Simulation summary

1. Mg in place of one Ti atom 4.5 Å below the Si-terminated C49-TiSi2(021) surface, axes a < c < b: r2SCAN+rVV10 on rescaled rev-vdW-DF2 geometries (remark: the same calculation in rev-vdW-DF2 missed its lab check on pure metals; the real surface would probably be partly covered by its own adatoms) substitution energy (Mg taken from solid Mg, Ti returned to solid Ti) 3.03 eV